Compound & Case & Theory & Remark & Conduction band minimum at K relative to the top vacuum level [eV] & Projected weight of the lowest-energy conduction band state on layer 1 from the bottom [%] & Projected weight of the lowest-energy conduction band state on layer 2 from the bottom [%] & Projected weight of the lowest-energy conduction band state on layer 3 from the bottom [%] & Projected weight of the lowest-energy conduction band state on layer 4 from the bottom [%] & Projected weight of the lowest-energy conduction band state on layer 5 from the bottom [%] \\
\hline
MoS2 (5 layers, AbA BcB CaC AbA BcB stacking order) & stacking sequence read from the bottom up, capital letters denote anions & r2SCAN+rVV10 & not checked against measurements & -4.606 & 100 & 0.00 & 0.00 & 0.00 & 0.00 \\